According to r²SCAN+SOC + a Boltzmann size-effect model, Ca2MgPd2 (space group Immm) (orientation-averaged, single crystal, diffuse surface scattering (p = 0)) (remark: not checked against measurements; its bulk resistivity comes from a calculation that missed its lab check) has a resistivity of a 5 nm wide square wire at 295 K of 36.9 μΩ cm, a resistivity of a 10 nm wide square wire at 295 K of 22.2 μΩ cm, a resistivity of a 20 nm wide square wire at 295 K of 14.7 μΩ cm and a resistivity of a 50 nm wide square wire at 295 K of 10.1 μΩ cm. According to r²SCAN+rVV10, an adsorbed Ru cluster of 6 atoms on alpha-cristobalite SiO2 (101) having 4.9 Si-CH3 terminations per nm² (lowest in energy among the heaped or upright isomers) has a shortest intracluster Ru–Ru distance of 2.39 Å, a d_min(H_surf) of 1.87 Å, a Bader charge transfer from the cluster to the support (positive when the cluster loses electrons) of 0.14 e, a Hirshfeld-partitioned net spin moment on the supported cluster of 7.8 μ_B and a metal–support adhesion energy of the whole cluster, with the free cluster held in its adsorbed shape (positive if bound) of 1.95 eV. According to r²SCAN-D4//PBE0-D3(BJ), the gas-phase reaction TaF4(NEt2) → TaHF4 + EtN=CHMe (remark: not checked against measurements; the saddle lies below the separated products) has an enthalpy of activation at 298 K (one step) of 163.6 kJ mol⁻¹. According to r²SCAN ΔSCF on r²SCAN+rVV10 geometries, a C atom (in C3H8N; bonded to 3 H and N) of the adsorbed product of the step Hf(NEtMe)4 → Hf(NEtMe)3* + NEtMe* on bare monoclinic HfO2(-111) (coverage 0.76 per nm²) (remark: not checked against measurements; the product may have lower forms) has a XPS chemical shift of C 1s referenced to C bonded to 3 H and one N in TEMAHf vapor of -0.64 eV, an initial-state term ΔE_init of the C 1s binding-energy shift from C with 3 H and one N as nearest neighbours in Hf(NEtMe)4 vapour of 0.41 eV and a final-state component of ΔBE(C 1s) vs. C bound to 3 H and N in Hf(NEtMe)4(g) of -1.05 eV. At the rev-vdW-DF2 level, the band of the in-plane vibration of H bonded to three Ru (the higher in wavenumber of 2 such; one mode per cell) at the reacting site before the step NMe2* + H* → HNMe2 (earlier: HNMe2 dissociates at a bond to H) on uncovered (0001) face of ruthenium (simulation cell of 1.0 nm²) (remark: not checked against measurements) shows a per-cell infrared absorption intensity for light polarized normal to the surface of 0.1 km/mol. According to r²SCAN+rVV10, MoCl5 adsorbed on a full inhibitor layer of butanethiol (bound by BuSH → C4H9S* + H*; 5.1 per nm²) on bare C54-TiSi2(001) (1.57 nm² cell) (remark: not checked against measurements; the adsorbed precursor is ionized, so this holds only at about one per cell; the slab has a lower form) has a molecular adsorption energy, E(surface + molecule) − E(surface) − E(molecule) of -1.62 eV. At the ωB97M-V//ωB97X-D3(BJ) level, the gas-phase ion-pair formation e⁻ + ZrClBr2 → ZrClBr⁺ + Br⁻ + e⁻ (remark: not checked against measurements) shows a thermochemical threshold E_th(0 K) of 8.44 eV. At the PBE0-D3(BJ)//ωB97X-D3(BJ) level, the intermediate complex on the reactant side of the transition state for the gas-phase insertion MoOF4 + SiF2 → MoO(SiF3)F3 (calculated as a singlet) (remark: not checked against measurements) shows an enthalpy at 298 K with respect to the infinitely separated reactants of -27.6 kJ mol⁻¹. At the harmonic transition-state theory on optB88-vdW//rev-vdW-DF2 level, the reaction Al(C2H5)(EtCp)* → Al(C2H5)* + (EtCp)* on Al/Ni-terminated NiAl(110) (remark: the same calculation in rev-vdW-DF2 missed its lab check on barriers) shows a log10(k_f/s⁻¹) at 200 °C of 7.9, a log10(k_f/s⁻¹) at 300 °C of 8.7, a log10(k_f/s⁻¹) at 400 °C of 9.2 and a base-10 logarithm of the per-site reverse rate constant in s⁻¹ at 300 °C and unit coverages of 10.2. According to r²SCAN, charge-compensated Al/Y co-doped polar orthorhombic HfO2 (Pca2_1) with Al on 6.25% and Y on 6.25% of cation sites and vacancies on 3.12% of O sites (zero stress, single Hf28Al2Y2O62 SQS, lowest-energy unconstrained switching path found, 32 f.u. reversed) (remark: not checked against measurements; the polar phase is strongly distorted) has an energy barrier to polarisation reversal, ΔE_b of 26.0 meV per formula unit. At the HSE level, a fluorine-on-oxygen substitution adjacent to a zinc monovacancy in wurtzite zinc(II) oxide (lowest-energy configuration for each charge state) (remark: not checked against measurements) shows a (0/−1) thermodynamic transition level above the valence band edge of 0.79 eV, a pressure coefficient of the (0/-1) transition level relative to the valence band maximum of -11 meV/GPa and a d(E_C − E_T)/dp, 0/-1 level of 27 meV/GPa. According to harmonic transition-state theory on rev-vdW-DF2, the surface reaction NbI* + H* → Nb* + HI* on the Si-terminated NbSi2(10-12) surface (remark: this method missed its lab check on barriers; the surface itself rearranges) has a base-10 logarithm of the per-site reverse rate constant in s⁻¹ at 300 °C and unit coverages of 11.8. According to LAK on r²SCAN geometries, an O atom (bonded to 2 In and 2 Zn; 3.37 Å from the defect) at an O vacancy holding two H (charge +2; as one H on metal and a hydroxyl; the missing O was bonded to 3 In; nearest metals In at 2.1 Å, In at 2.2 Å, In at 2.9 Å, Zn at 3.5 Å and In at 3.6 Å) in amorphous oxide of In and Zn in the atomic ratio 1:5 (remark: such values missed their lab check; a learned potential made the glass; the sign means little, as η is near 1) has a ¹⁷O QCC (C_Q) of -0.97 MHz. At the CCSD(T)//ωB97X-D3(BJ) level, the gas-phase dissociative electron attachment e⁻ + PH(NHMe)2 → P(NHMe)2 + H⁻ (remark: not checked against measurements) shows a thermochemical threshold E_th(0 K) of 2.58 eV. According to transition-state theory on r²SCAN+rVV10, the reaction Si-F + NH3 → Si-NH2 + HF of one molecule with one Si-F bond in Si36F8O68 model of FSG (SiOF) containing 7 atom % F (at one 1.58 Å Si–F bond selected for a low product energy, attacked Si coordinated by 1 F and 3 O, leaving F by 1 Si) (remark: not checked against measurements; the glass is a bond-switching model; no tunnelling or back reaction) has a decadic logarithm of the kinetic prefactor in s⁻¹ with the zero-point vibrational term at 25 °C of 14.2, a lg k at 400 °C (rate constant k in s⁻¹, reactant molecule already beside the bond) of 6.4, a base-10 logarithm of the per-bond reaction rate in s⁻¹ under equilibrium with the gas phase (p = 1 bar, T = 400 °C) of -0.3, a decadic logarithm of the kinetic prefactor in s⁻¹ with the zero-point vibrational term at 400 °C of 13.6, a lg k at 900 °C (rate constant k in s⁻¹, reactant molecule already beside the bond) of 9.2 and a base-10 logarithm of the per-bond reaction rate in s⁻¹ under equilibrium with the gas phase (p = 1 bar, T = 900 °C) of 2.0. According to scalar-relativistic r²SCAN, a free pair of neutral nitrogen and tantalum atoms (minimum-energy electronic state among those found) has a highest occupied one-electron energy level at an internuclear separation of 0.2 Å of -6.20 eV, a highest occupied one-electron energy level at an internuclear separation of 0.25 Å of -6.41 eV, a highest occupied one-electron energy level at an internuclear separation of 0.3 Å of -5.38 eV, a highest occupied one-electron energy level at an internuclear separation of 0.35 Å of -4.02 eV, a highest occupied one-electron energy level at an internuclear separation of 0.4 Å of -3.09 eV and a highest occupied one-electron energy level at an internuclear separation of 0.45 Å of -2.60 eV. At the PBE0-D3(BJ) on r²SCAN+rVV10 geometries level, the reaction Si-C + HF → Si-F + H-C of one molecule with one Si-C bond in amorphous SiOCN network in which 11% of the atoms are hydrogen (simulation cell Si40O40N18C10H14) (at a representative 1.86 Å Si–C bond, attacked Si coordinated by 2 O, 1 N and 1 C, leaving C by 2 H and 2 Si at 109°, 110° and 112° to the bond) (remark: the glass is a bond-switching model) shows a calculated HOMO–LUMO gap at Γ of the initial molecule-free cell of 6.46 eV, a calculated E_g(Γ) of the cell in the reactant complex of 6.47 eV, a calculated supercell bandgap at the Γ point in the transition state of 6.46 eV and a calculated E_g (supercell, Γ, product state) of 6.49 eV. At the CCSD(T)//ωB97X-D3(BJ) level, the gas-phase ion-pair formation e⁻ + TaO2(OH) → TaO(OH)⁺ + O⁻ + e⁻ (remark: not checked against measurements) shows a thermochemical threshold E_th(0 K) of 12.83 eV. At the a collision-limit estimate on PBE0-D3(BJ) level, the gas-phase reaction InMe2(O2CH) → InMe2 + O2CH (remark: not checked against measurements) shows an upper bound on log10(k∞/s⁻¹) at 200 °C of -27.9, an upper bound on log10(k∞/s⁻¹) at 300 °C of -19.6 and an upper bound on log10(k∞/s⁻¹) at 400 °C of -13.8. At the transition-state theory on r²SCAN+rVV10 level, the etch step (*Si)SiF3 + HF(g) → *SiH + SiF4(g) (HF breaking the last Si-Si back bond; once the site has reacted with 2 F2) on fluorine-terminated silicon (110) with one Si-F bond per top-layer atom (in-plane cell area of 1.25 nm²) (remark: this method missed its lab check on barriers; a higher saddle may lie on the way; a lower path may exist) shows a log10(r/s⁻¹) for barrier crossing per vacant site from the gas at 1 Torr and 25 °C of -22.1, a log10(r/s⁻¹) for barrier crossing per vacant site from the gas at 1 Torr and 250 °C of -11.6, a log10(r/s⁻¹) for barrier crossing per vacant site from the gas at 1 Torr and 600 °C of -5.9, a log10 of the rate constant in s⁻¹ for passage from the adsorbed state through the TS at 25 °C of -17.2, a log10 of the rate constant in s⁻¹ for passage from the adsorbed state through the TS at 250 °C of -5.0 and a log10 of the rate constant in s⁻¹ for passage from the adsorbed state through the TS at 600 °C of 1.5. According to r²SCAN, H interstitial near the amorphous Al2O3/amorphous InGaZn4O7 interface (d = 4.5 Å from interface 1 into a-Al2O3, bonding: 1 O (q = +1), 2 Al (q = -1)) (remark: one site in one model; a metastable level in HSE06; the same calculation in HSE06 missed its lab check) has a 0/-1 trap level above the valence band edge of amorphous InGaZn4O7 of 1.04 eV. According to ωB97X-D3(BJ), the gas-phase reaction HfCl4 + Si(OSiH3)3 → HfCl3 + SiCl(OSiH3)3 (second reactant: a molecular model of an E′ centre, which is a threefold Si with an unpaired electron; surface modeled: silica) has a net atomic charge of Hf in the first product by Hirshfeld partitioning of 0.57 e, a length of the newly formed Si–Cl bond in the second product of 2.06 Å, a Si-Cl Mayer BO (bond formed, product 2) of 1.12 and a Hirshfeld charge of the reaction-site Si atom in the second product of 0.57 e. According to HSE06 on r²SCAN geometries, an O atom (bonded to 2 In and 1 Ga at 1.80 to 2.11 Å) in InGaZnO4 (amorphous, low density, 5.24 g/cm³) (no defects, quench #1) (remark: such values missed their lab check; a learned potential made the glass) has a ¹⁷O QCC (C_Q) of 5.49 MHz. According to RPBE//r²SCAN+rVV10, the etch reaction Co(s) + 2 HCl(g) + 2 CO(g) → CoCl2(CO)2(g) + H2(g) of Co (bulk) (space group P63/mmc) (remark: only r2SCAN+rVV10 has a lab check's verdict; another spin state is close in energy) has an overall reaction energy, normalized per atom removed of -0.75 eV. According to PBEsol ΔSCF on r²SCAN+rVV10 geometries, a surface Ru atom (bonded to 6 Al and 4 Ru, and to C of the adsorbate; 0.1 Å above the adsorbate-free surface's top heavy atom; one of 2 alike) beside reacted HfCp(NMe2)3 (split into C11H22HfN3 (on Al and Ru) and H (on Ru)) on pristine RuAl(110) (adsorption density 1.00 nm⁻²) (remark: its lab check passed, but had no case like this; other products may be lower) has a Ru 3d5/2 BE shift from the substrate signal of -0.05 eV. At the DD-r²SCAN level, a hafnium-on-aluminum substitution in theta-aluminum oxide (lowest-energy configuration for each charge state) (remark: not checked against measurements) shows an Ω_rel for q = -1 with E_F at the valence-band maximum of 12.8 Å3, a relaxation volume at charge -1, Fermi level at the bottom of the conduction band of 5.5 Å3, a linear strain dependence of the formation energy under in-plane biaxial tension on (001), defect charge -1, Fermi level pinned at the valence band edge of -301 meV/% and a strain sensitivity of the charged-state formation energy at the VBM, q = -1, uniaxial tensile stress along [100], signed per unit tensile strain of -108 meV/%. At the HSE level, a titanium-on-lanthanum substitution in hexagonal lanthana shows a nearest-neighbour Ti–O distance, charge state +1 of 1.82 Å, a Ti displacement from the ideal lattice site, charge state +1 of 0.75 Å, a nearest-neighbour Ti–O distance, charge state 0 of 1.89 Å, a Ti displacement from the ideal lattice site, charge state 0 of 0.62 Å, a nearest-neighbour Ti–O distance, charge state -1 of 1.94 Å and a Ti displacement from the ideal lattice site, charge state -1 of 0.94 Å. At the DD-RSH-CAM level, a ruthenium-on-niobium substitution in rhombohedral LN (space group R3c) (remark: a further charge may be stable) shows a highest thermodynamically stable charge state of 3 e and a lowest value of q among the stable charge states of -3 e. At the ωB97M-V//ωB97X-D3(BJ) level, gaseous NiCl2(NMe3) (name: dichloro(trimethylamine)nickel) shows a lowest-energy spin multiplicity of 3. According to ωB97M-V//r²SCAN+rVV10, MeOH adsorbed on Si0.5Ge0.5(100)-(2×1), with one H on each dimer atom (coverage 0.82 per nm², intact) (remark: not checked against measurements; one random arrangement of the alloy) has a binding energy to the surface (negative if bound) of -0.35 eV. At the r²SCAN+rVV10 level, a surface Mo atom (bonded to H and 10 Mo, and to 2 C and Mo of the adsorbate; 0.1 Å above the adsorbate-free surface's top heavy atom) beside reacted Mo(C6H6)2 (split into C12H11Mo (on Mo) and H (on Mo)) on uncovered (110) face of molybdenum (adsorption density 0.89 nm⁻²) (remark: other products may be lower) shows an internuclear distance of the molybdenum-hydrogen bond of 2.03 Å, a smallest bonded Mo–Mo distance of 2.65 Å, an upper end of the Mo–Mo bond-length range of 3.36 Å, a closest Mo–C contact distance to the adsorbate of 2.49 Å, a d_max(Mo–C) to the adsorbate of 2.70 Å and a bond length from surface Mo to adsorbate Mo of 3.07 Å. According to HSE, a lanthanum-on-zirconium substitution in ordered Hf0.5Zr0.5O2 (space group Pc) (polar orthorhombic phase, Hf and Zr in alternate (001) planes, charge +2, spin 3/2, about C1 symmetry, nucleus: O with 1 O at 2.09 Å, 2 Zr at 2.20 to 2.27 Å and 2 Hf at 2.21 to 2.32 Å, 6.37 Å from the atom with the most spin) (remark: a lower, rearranged state exists; the ground state is unsure; the defect's images may have set the spin's place) has a l = 1 component of the spin population in the atom's PAW sphere of 0.339 electrons.